TiN(100) (clean surface), reaction MoCl5 → MoCl4* + Cl* at a full inhibitor layer of 2,2,6,6-tetramethyl-3,5-heptanedione (enol) (bound by Hthd → C11H19O2* + ½ H2; 1.7 per nm²), less one molecule per cell,, A = 1.78 nm² per cell | r2SCAN+rVV10 (remark: its electronic state is in doubt) | atoms-in-molecules (AIM) charge of the reacting Ti atom at the transition state: 1.78 e | atoms-in-molecules (AIM) charge of the reacting Mo atom at the transition state: 1.35 e | atoms-in-molecules (AIM) charge of the reacting Cl atom at the transition state: -0.69 e